First-principles data

Formula	Symmetry	Case	Theory	Remark	Result
Sn₅Y₈P	I4̄	-	DFT (r2SCAN)	-	T_C 24 K; T_MF 26 K; Curie-Weiss temperature θ_CW 26 K; magnon energy bandwidth 164 meV; spin-wave stiffness constant D 1080 meV Å²; A_exch 0.93 pJ/m
MoW₃Ta₄	Pmmm	-	DFT (r2SCAN)	-	hyperbolic spectral bandwidth Δ(ħω) 0.00 eV
PtCoV₂	P4/mmm	-	r2SCAN with spin–orbit coupling	-	magnetocrystalline anisotropy constant 0.032 MJ/m³; E_MAE 0.0034 meV per magnetic atom
Ba3Mg2Sb4	C2/m	-	HSE06 with spin–orbit coupling	-	undoped thermopower S at 300 K with relaxation time inversely proportional to the DOS -1 μV K⁻¹
RuLa₄Sb	P2₁/m	99Ru Mössbauer spectroscopy	DFT (r2SCAN)	-	Ru Mössbauer isomer shift with respect to ruthenium metal 0.19 mm/s; Ru Mössbauer quadrupole coupling constant e²qQ 0.76 mm/s; V_zz at the Ru nucleus 9.85 ×10²¹ V/m²; Ru quadrupolar asymmetry parameter η_Q 0.07
Ge₂As₂Te₅	P3̄m1	electrons as charge carriers	r2SCAN with spin–orbit coupling	The undoped crystal's own electrons and holes change the coefficient by 10 μV/K or more up to 10¹⁸ per cm³ at 300 K, up to 10¹⁹ at 600 K and up to 10²⁰ at 900 K, and the second set's often at heavier doping and lower temperature too. Those values, of which some even have their sign reversed, hang on the gap, and on giving electrons and holes the same relaxation time. r2SCAN usually makes a gap too narrow. HSE06 gives these bands a gap of 0.37 eV	maximum PF/τ at 300 K 40 ×10¹⁰ W/(m K² s); maximum PF/τ at 600 K 110 ×10¹⁰ W/(m K² s); maximum PF/τ at 900 K 180 ×10¹⁰ W/(m K² s)
skutterudite iridium triantimonide	-	-	DFT (r2SCAN)	-	V_zz at the Ir nucleus -3.64 ×10²¹ V/m²; Ir quadrupolar asymmetry parameter η_Q 0.00; Ir quadrupolar coupling constant C_Q (absolute value) 71.8 MHz; highest zero-field quadrupole resonance frequency of the Ir nuclei 35.9 MHz
AuLaH	P4/nmm	-	DFT (r2SCAN)	-	V_zz at the Au nucleus -4.79 ×10²¹ V/m²; Au quadrupolar asymmetry parameter η_Q 0.00
Mg(0001) coating on α-silicon nitride-structured Si₃N₄(101̄0)	-	-	r2SCAN+rVV10	this method failed its lab check	separation work 1.98 J m⁻²; work of adhesion (capped at twice the metal surface energy) 1.33 J m⁻²; wetting angle θ 0 degrees
Bi2S6O21	P-1	O vacancy, site 2i at 0.23 0.7 0.03	hybrid DFT (HSE06)	further charges may be stable	trap level E_t − E_v (0/2+) 1.44 eV
RuUSi	Pnma	-	DFT (r2SCAN)	-	plasma frequency 1.29 eV; rms Fermi velocity ⟨v_F²⟩^(1/2) 1.24 ×10⁵ m/s; ρ·λ 39.5 ×10⁻¹⁶ Ω m²; minimum plasma energy ħω_p 1.14 eV; ħω_p (max) 1.46 eV; resistivity–mean free path product along the best axis 34.9 ×10⁻¹⁶ Ω m²
C₁₄H₈AuFeN₇	C2/m	-	r2SCAN+rVV10	-	Fe quadrupolar asymmetry parameter η_Q 0.24; V_zz at the Au nucleus -93.1 ×10²¹ V/m²; Au quadrupolar asymmetry parameter η_Q 0.06; Au quadrupolar coupling constant C_Q (absolute value) 1231 MHz; highest zero-field quadrupole resonance frequency of the Au nuclei 616 MHz